H2O* → OH* + H* on Ru(0001) precovered with 2.9 tmm nm⁻², 1.02 nm² cell, tmm: trimethylenemethane | r2SCAN+rVV10//rev-vdW-DF2 (remark: the same calculation in rev-vdW-DF2 missed its lab check on clean surfaces' barriers; it binds differently on the clean surface) | energy of the transition state less that on the clean surface, both relative to the gas: 0.14 eV
zirconium [P6_3/mmc], interstitial B (B(i)) diffusion, at the highest saddle for diffusion in three dimensions, B next to 6 Zr | r2SCAN (remark: rough, from a coarse k-mesh) | relaxation volume: 7.7 Å³
amorphous indium gallium zinc oxide with an atomic ratio of In:Ga:Zn = 1:4:1, Ga atom (with a share of the trapped electrons; neighbours O at 1.89, 1.89 and 1.99 Å; nearest metal Ga at 2.43 Å; 1.57 Å from the defect) at an O vacancy (charge 0; the missing O was bonded to 3 Ga; nearest metals Ga at 1.5 Å, Ga at 1.6 Å, Ga at 2.6 Å, Ga at 3.5 Å and Zn at 3.5 Å) | r2SCAN (remark: such values missed their lab check; a learned potential made the glass) | quadrupole coupling C_Q of ⁷¹Ga: -22.1 MHz | field-gradient asymmetry η: 0.81
amorphous indium gallium zinc oxide with an atomic ratio of In:Ga:Zn = 3:2:1, O atom (bonded to 3 In and 1 Zn; 2.89 Å from the defect) at interstitial H (charge -1; as H on metal; nearest metals In at 1.8 Å, Ga at 2.4 Å, Ga at 2.9 Å, In at 2.9 Å and Zn at 3.0 Å) | LAK on r2SCAN geometries (remark: such values missed their lab check; a learned potential made the glass; usually not the lowest form at this charge) | quadrupole coupling C_Q of ¹⁷O: 4.07 MHz
amorphous In-Ga-O with In:Ga = 1:1, Ga atom (bonded to 4 O at 1.82 to 1.93 Å), defect-free, quenched sample 6 | HSE06 on r2SCAN geometries (remark: such values missed their lab check; a learned potential made the glass) | quadrupole coupling C_Q of ⁷¹Ga: 19.7 MHz
zinc-blende CdS [F-43m], Pd on Cd's site | HSE06 | lowest stable charge: -1 e
α-quartz SiO2 [P3221], C on O's site next to interstitial Li, net spin 1 μB at charge +2 and 2 μB at charge +1, in a metastable form at charge +1 | HSE06 (remark: one charge is never the lowest (negative U); the pair isn't bound at some charges; one vibration describes it poorly; from an extrapolated curve; such barriers missed their lab check, and real ones can be far lower) | classical capture barrier from the configuration-coordinate curves (electron capture at charge +2): 0.08 eV | Marcus capture barrier (electron capture at charge +2): 0.16 eV
pristine Cu2O (111) facet, O atom (bonded to C, and to Cu of the surface) of intact adsorbed acetic acid, coverage 0.81 per nm² | r2SCAN on r2SCAN+rVV10 geometries (remark: another termination may be more stable; the surface is metastable, as it has a lower form; includes a rearrangement of the slab) | Bader charge of O (ground state): -1.22 e | Bader charge of O (with the core hole, counting its charge): -0.72 e | adsorbate's gain of Bader electrons with the core hole (which overstates the charge transfer): 0.22
Ga_Si near the interface of the SiO2-capped polar faces of Al0.25Ga0.75N, 1.2 Å into the amorphous SiO2 from interface 2, the N face, (000-1), of Al0.25Ga0.75N against SiO2, at a site bonded to 1 N + 3 O | HISS (remark: one site in one model; shallow levels aren't counted; includes a wider rearrangement of the stack) | stable charge with the Fermi level at the VBM of Al0.25Ga0.75N: 1 e | stable charge with the Fermi level at the CBM of Al0.25Ga0.75N: -1 e
monoclinic hafnium oxide, substitutional Zr impurity at the Hf site paired with a substitutional Lu impurity at the Hf site, charge +1, spin 1, about C1 symmetry, nucleus: O with 2 Hf at 2.12 to 2.13 Å, 1 Zr at 2.17 Å and 1 O at 2.34 Å, 5.04 Å from the atom with the most spin | PBEsol on HSE06 geometries | isotropic ¹⁷O hyperfine coupling a: -15.1 MHz | axial ¹⁷O hyperfine coupling b (A∥ = a + 2b): -27.2 MHz | quadrupole coupling eQVzz/h of ¹⁷O: -5.36 MHz | net spin on the atom (in its Voronoi cell): 0.358 electrons
charge-compensated Gd/Si co-doped polar orthorhombic HfO2 (Pca2_1) with Gd on 12.5% and Si on 6.25% of cation sites and vacancies on 3.12% of O sites, stress-free, one quasi-random Hf26Gd4Si2O62 cell, lowest unconstrained path found for polarization reversal in 32 formula units | HSE06 on r2SCAN+rVV10 geometries (remark: not checked against measurements; the polar phase is strongly distorted; the path passes a structure below both polar states) | switching barrier: 21.0 meV per formula unit
gas-phase ligand-exchange reaction TiF4 + TiCl4 → TiClF3 + TiCl3F | ωB97X-D3(BJ) | reaction entropy at 298 K and 1 bar: 23.6 J/(mol K) | zero-point contribution to the reaction enthalpy: 0.2 kJ/mol
fcc Rh Σ5 (001) twist grain boundary containing Cl, substituting for Rh 0.7 Å from the boundary plane, one solute atom per 0.72 nm² | r2SCAN (remark: this method missed its lab check) | segregation energy from a substitutional site in bulk Rh (negative if bound): -1.54 eV
sinoite (disilicon dinitride oxide), substitutional Sb impurity at the Si site, net spin 1 μB at charge -2 and 0 μB at charge -3, in a metastable form at charge -3 | HISS (remark: one charge is never the lowest (negative U); the same atoms are lower as another defect) | mass-weighted displacement ΔQ between the charge states (-2/-3): 3.07 amu^½ Å | largest displacement of an atom between the charge states (-2/-3): 0.49 Å
dimolybdenum carbide [Pbcn], ζ-Fe2N-type structure, axes a < c < b, in shear on (010) along [001], other stresses relaxed | r2SCAN (remark: not checked against measurements; approximate; only a few wavevectors were tested) | true stress at the first instability (an elastic one): 19.6 GPa | engineering shear strain at the first instability: 20.1 %
gas-phase reaction Hf(N(CH3)2)3Cp + Si(NH2)4 → Hf(N(CH3)2)3(NH2) + Si(NH2)3(cyclo[CHCHCHCHCH]), second reactant: a molecular model of an amino group; surface modeled: silicon nitride | transition-state theory with Eckart tunneling on PW6B95-D3(BJ)//ωB97X-D3(BJ) (remark: not checked against measurements; another of the model's groups binds in the highest saddle, which may lie too low) | log10 of the rate constant in cm³ molecule⁻¹ s⁻¹ (100 °C, high-pressure limit): -28.4 | log10 of the rate constant in cm³ molecule⁻¹ s⁻¹ (200 °C, high-pressure limit): -26.1 | log10 of the rate constant in cm³ molecule⁻¹ s⁻¹ (300 °C, high-pressure limit): -24.6 | log10 of the rate constant in cm³ molecule⁻¹ s⁻¹ (400 °C, high-pressure limit): -23.5